First-principles data

We ran PBEsol+DMFT on Mn3Ge (manganese germanide) in #225 and found that its largest paramagnetic-state d-shell local moment at long times is 3.358 μB and its highest instantaneous on-site magnetic moment of the d electrons is 3.557 μB.
When intermetallic Pt2PdAl in #69 is calculated with PBEsol+DMFT, the largest paramagnetic-state d-shell local moment at long times is 0.036 μB, the highest instantaneous on-site magnetic moment of the d electrons is 0.757 μB and the m*/m_band is 1.020.
We ran PBEsol+DMFT on Co2HfGa in P4/mmm (+1.5% biaxial strain in the (001) plane) and found that its largest paramagnetic-state d-shell local moment at long times is 0.233 μB, its highest instantaneous on-site magnetic moment of the d electrons is 1.423 μB and its m*/m_band is 1.414.
We ran PBEsol+DMFT on Cr3N2 (chromium nitride) in #166 (-1.6% uniaxial strain parallel to [1-100]) and found that its largest paramagnetic-state d-shell local moment at long times is 0.287 μB, its highest instantaneous on-site magnetic moment of the d electrons is 1.953 μB and its m*/m_band is 1.385.
We ran PBEsol+DMFT on LiRuF6 (lithium ruthenium fluoride) in #149 and found that its largest paramagnetic-state d-shell local moment at long times is 2.603 μB and its highest instantaneous on-site magnetic moment of the d electrons is 2.833 μB.
We ran PBEsol+DMFT on FeSi2 in P4/mmm (+1% uniaxial strain along [001]) and found that its largest paramagnetic-state d-shell local moment at long times is 0.191 μB, its highest instantaneous on-site magnetic moment of the d electrons is 1.574 μB and its m*/m_band is 1.337.
When VS2IBr in P-1 is calculated with PBEsol+DMFT, the largest paramagnetic-state d-shell local moment at long times is 0.093 μB and the highest instantaneous on-site magnetic moment of the d electrons is 1.732 μB.
When Ru2Si3 (ruthenium silicide) in #194 is calculated with PBEsol+DMFT, the largest paramagnetic-state d-shell local moment at long times is 0.050 μB, the highest instantaneous on-site magnetic moment of the d electrons is 1.398 μB and the m*/m_band is 1.096.
We ran PBEsol+DMFT on CrGa2Te4 (chromium gallium telluride) in #164 and found that its largest paramagnetic-state d-shell local moment at long times is 4.075 μB and its highest instantaneous on-site magnetic moment of the d electrons is 4.196 μB.
When intermetallic ScNb2Al4 in #139 is calculated with PBEsol+DMFT, the largest paramagnetic-state d-shell local moment at long times is 0.038 μB, the highest instantaneous on-site magnetic moment of the d electrons is 1.756 μB and the m*/m_band is 1.065.
We ran PBEsol+DMFT on ScZrTi2Sb2 (scandium zirconium titanium antimonide) in #107 and found that its largest paramagnetic-state d-shell local moment at long times is 0.379 μB, its highest instantaneous on-site magnetic moment of the d electrons is 1.696 μB and its m*/m_band is 1.294.
When SrSc2TiO6 (strontium scandium titanium oxide) in #164 (keeping the SrSc2HfO6 lattice) is calculated with PBEsol+DMFT, the largest paramagnetic-state d-shell local moment at long times is 0.000 μB and the highest instantaneous on-site magnetic moment of the d electrons is 1.139 μB.
We ran PBEsol+DMFT on intermetallic Co2Sn3Pb in #42 and found that its largest paramagnetic-state d-shell local moment at long times is 0.218 μB, its highest instantaneous on-site magnetic moment of the d electrons is 1.411 μB and its m*/m_band is 1.408.
We ran PBEsol+DMFT on intermetallic Fe2CoIr6 in #162 (biaxially strained by +1.5% in the (0001) plane) and found that its largest paramagnetic-state d-shell local moment at long times is 1.930 μB and its highest instantaneous on-site magnetic moment of the d electrons is 2.453 μB.
We ran PBEsol+DMFT on HfVC (hafnium vanadium carbide) in #69 and found that its largest paramagnetic-state d-shell local moment at long times is 0.173 μB, its highest instantaneous on-site magnetic moment of the d electrons is 1.809 μB and its m*/m_band is 1.159.
We ran PBEsol+DMFT on intermetallic Ti2Pt in #139 and found that its largest paramagnetic-state d-shell local moment at long times is 0.064 μB, its highest instantaneous on-site magnetic moment of the d electrons is 1.631 μB and its m*/m_band is 1.134.
We ran PBEsol+DMFT on RuCuAl2 in Cmmm and found that its largest paramagnetic-state d-shell local moment at long times is 0.069 μB, its highest instantaneous on-site magnetic moment of the d electrons is 1.357 μB and its m*/m_band is 1.076.
We ran PBEsol+DMFT on intermetallic NbRh2Al in #225 and found that its largest paramagnetic-state d-shell local moment at long times is 0.174 μB, its highest instantaneous on-site magnetic moment of the d electrons is 1.693 μB and its m*/m_band is 1.176.
We ran PBEsol+DMFT on LiCo2Si (lithium cobalt silicide) in #225 (keeping the MnCo2Si lattice) and found that its largest paramagnetic-state d-shell local moment at long times is 0.148 μB, its highest instantaneous on-site magnetic moment of the d electrons is 1.377 μB and its m*/m_band is 1.471.
When Mg3NbN3 (magnesium niobium nitride) in #63 is calculated with PBEsol+DMFT, the largest paramagnetic-state d-shell local moment at long times is 0.000 μB and the highest instantaneous on-site magnetic moment of the d electrons is 1.525 μB.
When D03 Fe3Ga is calculated with PBEsol+DMFT, the largest paramagnetic-state d-shell local moment at long times is 2.267 μB and the highest instantaneous on-site magnetic moment of the d electrons is 2.570 μB.
We ran PBEsol+DMFT on YNiAuZn in R3m and found that its largest paramagnetic-state d-shell local moment at long times is 0.051 μB, its highest instantaneous on-site magnetic moment of the d electrons is 0.938 μB and its m*/m_band is 1.112.
We ran PBEsol+DMFT on cubic BaFeO3 and found that its largest paramagnetic-state d-shell local moment at long times is 3.808 μB and its highest instantaneous on-site magnetic moment of the d electrons is 3.965 μB.
We ran PBEsol+DMFT on half-Heusler ZrCoAs (biaxially strained by -1.2% in the (001) plane) and found that its largest paramagnetic-state d-shell local moment at long times is 0.010 μB and its highest instantaneous on-site magnetic moment of the d electrons is 1.351 μB.